Calculated properties

SbNH3Cl5 [P1] was studied in r2SCAN+D4, where its formation enthalpy equals -0.68 eV atom⁻¹. Within r2SCAN+rVV10, CsGa$_{19}$Ge$_{17}$Te$_{18}$ [R3m] is found to have a formation enthalpy of -0.29 eV atom⁻¹. FeNa$_3$O$_8$V$_2$ [P$\bar{3}$] was studied in DFT (r2SCAN), where its formation enthalpy equals -2.29 eV atom⁻¹. Na$_2$Ni$_2$O$_5$Ti [P$\bar{1}$] was studied in r2SCAN+U, where its formation enthalpy equals -2.01 eV atom⁻¹. Within r2SCAN+rVV10, Cs$_2$PtXe$_2$ [I$\bar{4}$2d] is found to have a formation enthalpy of 0.07 eV atom⁻¹. Na2CaCrO4 [Pmn21] was studied in r2SCAN+U, where its formation enthalpy equals -2.28 eV atom⁻¹. TiTcO4 [P2/c] was studied in r2SCAN+U, where its formation enthalpy equals -2.50 eV atom⁻¹. Ba$_2$LaO$_6$Sb [Fm$\bar{3}$m] was studied in hybrid DFT (HSE06), where its formation enthalpy equals -2.66 eV atom⁻¹. Within r2SCAN+rVV10, Ga$_3$Mn$_5$SnTi [Cm] is found to have a formation enthalpy of -0.22 eV atom⁻¹. Li4MnGaAs3 [Pmmn] was studied in r2SCAN+rVV10, where its formation enthalpy equals -0.70 eV atom⁻¹. Within DFT (r2SCAN), BeF2 [C2/c] is found to have a formation enthalpy of -3.50 eV atom⁻¹. Measurements on BeF2 (phase not stated) find a formation enthalpy of -1051.9 kJ/mol (298 K). Within DFT (r2SCAN), Mg$_2$PtZr$_7$ [P4mm] is found to have a formation enthalpy of -0.19 eV atom⁻¹. CrO$_4$V$_2$ [P4$_1$22] was studied in r2SCAN+U, where its formation enthalpy equals -2.34 eV atom⁻¹. protoenstatite (MgO$_3$Si) was studied in DFT (r2SCAN), where its formation enthalpy equals -3.06 eV atom⁻¹. Experiment gives it a formation enthalpy of -3086.2 kJ/mol for Mg2Si2O6 (protoenstatite, 298 K). F$_{12}$Lu$_3$Sb [R3] was studied in DFT (r2SCAN), where its formation enthalpy equals -3.81 eV atom⁻¹. Cl$_2$ORu [Immm] was studied in DFT-PBE, where its formation enthalpy equals -0.79 eV atom⁻¹. BPt$_3$Y [P4mm] was studied in DFT (r2SCAN), where its formation enthalpy equals -1.01 eV atom⁻¹. alpha-B$_2$O$_3$ (spin-paired calculation) was studied in r2SCAN+rVV10, where its formation enthalpy equals -2.58 eV atom⁻¹. As measured, B2O3 (α (hexagonal), P3121) has a formation enthalpy of -1272.8 kJ/mol (single crystal). SnS8 [I-4] was studied in DFT-PBE, where its formation enthalpy equals -0.06 eV atom⁻¹. MgOsSnTi [F$\bar{4}$3m] was studied in DFT (r2SCAN), where its formation enthalpy equals -0.25 eV atom⁻¹. Within r2SCAN+rVV10, Tl2S [P-3] is found to have a formation enthalpy of -0.42 eV atom⁻¹. Measurements on Tl2S (R-3) find a formation enthalpy of -22.7 kcal/mol (298 K). AlGe$_2$Sc$_2$ [P4/mbm] was studied in DFT (r2SCAN), where its formation enthalpy equals -0.73 eV atom⁻¹. GeCH$_3$F$_3$ [R3m] was studied in rev-vdW-DF2, where its formation enthalpy equals -1.27 eV atom⁻¹. Br$_4$CsKSr [Imma] was studied in DFT (r2SCAN), where its formation enthalpy equals -2.15 eV atom⁻¹.